Ni₄CoAl₅ [P4/mmm] | DFT (PBEsol) (remark: without LO-TO splitting) | top zone-centre optical mode: 373 cm-1
NbRu₂Ag [P4/mmm] | DFT (r2SCAN) | average volume per atom: 15.2 Å³ per atom